Calculated properties

According to DFT (r2SCAN), RhPd$_2$AgIn$_4$ [R-3m, No. 166] has a volume-normalized absorption cross section of a small nanosphere in water (400–700 nm) of 24 μm²/μm³ and a volume-normalized absorption cross section of a small nanosphere in water (700–1350 nm) of 6.0 μm²/μm³.

At the DFT (r2SCAN) level, SrCaCuGe$_2$Si [Fmmm, No. 69] shows a volume-normalized absorption cross section of a small nanosphere in water (400–700 nm) of 11 μm²/μm³ and a volume-normalized absorption cross section of a small nanosphere in water (700–1350 nm) of 5.5 μm²/μm³.

At the DFT (r2SCAN) level, Sc$_5$Ni$_4$Pd [P4/mmm, No. 123] shows a volume-normalized absorption cross section of a small nanosphere in water (400–700 nm) of 22 μm²/μm³ and a volume-normalized absorption cross section of a small nanosphere in water (700–1350 nm) of 8.5 μm²/μm³.

At the DFT (r2SCAN) level, ThRu$_2$B$_2$ [Fddd, No. 70] shows a volume-normalized absorption cross section of a small nanosphere in water (400–700 nm) of 10 μm²/μm³ and a volume-normalized absorption cross section of a small nanosphere in water (700–1350 nm) of 4.0 μm²/μm³.

At the DFT (r2SCAN) level, ScCu$_4$Zn$_2$ [I4/mmm, No. 139] shows a volume-normalized absorption cross section of a small nanosphere in water (400–700 nm) of 21 μm²/μm³ and a volume-normalized absorption cross section of a small nanosphere in water (700–1350 nm) of 4.0 μm²/μm³.

According to r2SCAN+rVV10, Sr$_2$AuBi$_2$ [C2/m, No. 12] has a volume-normalized absorption cross section of a small nanosphere in water (400–700 nm) of 13 μm²/μm³ and a volume-normalized absorption cross section of a small nanosphere in water (700–1350 nm) of 4.9 μm²/μm³.

At the DFT (r2SCAN) level, Ti$_4$TaRh$_3$ [P4/mmm, No. 123] shows a volume-normalized absorption cross section of a small nanosphere in water (400–700 nm) of 12 μm²/μm³ and a volume-normalized absorption cross section of a small nanosphere in water (700–1350 nm) of 5.0 μm²/μm³.

According to DFT (r2SCAN), ordered ScMg$_{0.5}$Zn$_{0.5}$ [P4/mmm, No. 123] has a volume-normalized absorption cross section of a small nanosphere in water (400–700 nm) of 25 μm²/μm³ and a volume-normalized absorption cross section of a small nanosphere in water (700–1350 nm) of 5.6 μm²/μm³.

According to DFT (r2SCAN), La2Au2Zn15 [R-3m] has a volume-normalized absorption cross section of a small nanosphere in water (400–700 nm) of 14 μm²/μm³ and a volume-normalized absorption cross section of a small nanosphere in water (700–1350 nm) of 3.6 μm²/μm³.

According to DFT (r2SCAN), Sr2AgSn [Fm-3m] has a volume-normalized absorption cross section of a small nanosphere in water (400–700 nm) of 19 μm²/μm³ and a volume-normalized absorption cross section of a small nanosphere in water (700–1350 nm) of 7.8 μm²/μm³.

At the DFT (r2SCAN) level, TaSn2 [Fddd] shows a volume-normalized absorption cross section of a small nanosphere in water (400–700 nm) of 12 μm²/μm³ and a volume-normalized absorption cross section of a small nanosphere in water (700–1350 nm) of 5.8 μm²/μm³.

At the DFT (r2SCAN) level, Ir$_2$Ga$_2$Si [P-3m1, No. 164] shows a volume-normalized absorption cross section of a small nanosphere in water (400–700 nm) of 15 μm²/μm³ and a volume-normalized absorption cross section of a small nanosphere in water (700–1350 nm) of 8.8 μm²/μm³.

At the DFT (r2SCAN) level, LaMg$_7$ [P-6m2, No. 187] shows a volume-normalized absorption cross section of a small nanosphere in water (400–700 nm) of 15 μm²/μm³ and a volume-normalized absorption cross section of a small nanosphere in water (700–1350 nm) of 2.8 μm²/μm³.

At the DFT (r2SCAN) level, La$_3$YGa$_4$ [P4/mmm, No. 123] shows a volume-normalized absorption cross section of a small nanosphere in water (400–700 nm) of 15 μm²/μm³ and a volume-normalized absorption cross section of a small nanosphere in water (700–1350 nm) of 3.4 μm²/μm³.

According to DFT (r2SCAN), TbOsGa$_3$ [Pm-3m, No. 221] has a volume-normalized absorption cross section of a small nanosphere in water (400–700 nm) of 12 μm²/μm³ and a volume-normalized absorption cross section of a small nanosphere in water (700–1350 nm) of 5.5 μm²/μm³.

According to DFT (r2SCAN), AgSnTeS4 [Imma, No. 74] has a volume-normalized absorption cross section of a small nanosphere in water (400–700 nm) of 6.7 μm²/μm³ and a volume-normalized absorption cross section of a small nanosphere in water (700–1350 nm) of 4.1 μm²/μm³.

According to DFT (r2SCAN), Ta$_4$Au$_2$CN [P-3m1, No. 164] has a volume-normalized absorption cross section of a small nanosphere in water (400–700 nm) of 12 μm²/μm³ and a volume-normalized absorption cross section of a small nanosphere in water (700–1350 nm) of 5.2 μm²/μm³.

At the r2SCAN+rVV10 level, Ca$_2$NiGa [R3m, No. 160] shows a volume-normalized absorption cross section of a small nanosphere in water (400–700 nm) of 41 μm²/μm³ and a volume-normalized absorption cross section of a small nanosphere in water (700–1350 nm) of 9.9 μm²/μm³.

At the DFT (r2SCAN) level, Sc5Ni2RhIn2 [P4/mbm] shows a volume-normalized absorption cross section of a small nanosphere in water (400–700 nm) of 16 μm²/μm³ and a volume-normalized absorption cross section of a small nanosphere in water (700–1350 nm) of 5.5 μm²/μm³.

According to DFT (r2SCAN), SrPt$_6$Al$_{12}$ [R-3m, No. 166] has a volume-normalized absorption cross section of a small nanosphere in water (400–700 nm) of 11 μm²/μm³ and a volume-normalized absorption cross section of a small nanosphere in water (700–1350 nm) of 3.3 μm²/μm³.

At the DFT (r2SCAN) level, Sc$_2$GaSb [Cmcm, No. 63] shows a volume-normalized absorption cross section of a small nanosphere in water (400–700 nm) of 15 μm²/μm³ and a volume-normalized absorption cross section of a small nanosphere in water (700–1350 nm) of 5.5 μm²/μm³.

At the DFT (r2SCAN) level, ordered CaMg$_{0.5}$Zn$_{1.5}$Ag$_2$ [P-4m2, No. 115] shows a volume-normalized absorption cross section of a small nanosphere in water (400–700 nm) of 26 μm²/μm³ and a volume-normalized absorption cross section of a small nanosphere in water (700–1350 nm) of 2.2 μm²/μm³.

At the DFT (r2SCAN) level, Ag$_2$Au$_8$Zn [C2/m, No. 12] shows a volume-normalized absorption cross section of a small nanosphere in water (400–700 nm) of 34 μm²/μm³ and a volume-normalized absorption cross section of a small nanosphere in water (700–1350 nm) of 0.94 μm²/μm³.

At the DFT (r2SCAN) level, BaPt$_2$O$_4$ [I4$_1$/a, No. 88] shows a volume-normalized absorption cross section of a small nanosphere in water (400–700 nm) of 4.6 μm²/μm³ and a volume-normalized absorption cross section of a small nanosphere in water (700–1350 nm) of 30 μm²/μm³.

According to r2SCAN+rVV10, GaSnSe$_3$ [Cmc2$_1$, No. 36] has a volume-normalized absorption cross section of a small nanosphere in water (400–700 nm) of 7.3 μm²/μm³ and a volume-normalized absorption cross section of a small nanosphere in water (700–1350 nm) of 1.8 μm²/μm³.

According to DFT (r2SCAN), YScMg$_2$ [P4/mmm, No. 123] has a volume-normalized absorption cross section of a small nanosphere in water (400–700 nm) of 22 μm²/μm³ and a volume-normalized absorption cross section of a small nanosphere in water (700–1350 nm) of 7.0 μm²/μm³.

At the DFT (r2SCAN) level, SrNiRhCu [R3m, No. 160] shows a volume-normalized absorption cross section of a small nanosphere in water (400–700 nm) of 15 μm²/μm³ and a volume-normalized absorption cross section of a small nanosphere in water (700–1350 nm) of 4.3 μm²/μm³.

At the DFT (r2SCAN) level, Ti$_3$Ru$_2$Sn$_3$ [P-62m, No. 189] shows a volume-normalized absorption cross section of a small nanosphere in water (400–700 nm) of 9.5 μm²/μm³ and a volume-normalized absorption cross section of a small nanosphere in water (700–1350 nm) of 3.5 μm²/μm³.

At the DFT (r2SCAN) level, Sr$_2$MgAg$_3$Al$_4$ [P-4m2, No. 115] shows a volume-normalized absorption cross section of a small nanosphere in water (400–700 nm) of 29 μm²/μm³ and a volume-normalized absorption cross section of a small nanosphere in water (700–1350 nm) of 4.8 μm²/μm³.

According to DFT (r2SCAN), Pd$_3$CuGa$_4$ [R3, No. 146] has a volume-normalized absorption cross section of a small nanosphere in water (400–700 nm) of 13 μm²/μm³ and a volume-normalized absorption cross section of a small nanosphere in water (700–1350 nm) of 4.4 μm²/μm³.

At the DFT (r2SCAN) level, La2IrPdAu [P4/nmm] shows a volume-normalized absorption cross section of a small nanosphere in water (400–700 nm) of 13 μm²/μm³ and a volume-normalized absorption cross section of a small nanosphere in water (700–1350 nm) of 4.7 μm²/μm³.

According to r2SCAN+rVV10, La$_3$SnSb [Cmmm, No. 65] has a volume-normalized absorption cross section of a small nanosphere in water (400–700 nm) of 16 μm²/μm³ and a volume-normalized absorption cross section of a small nanosphere in water (700–1350 nm) of 6.5 μm²/μm³.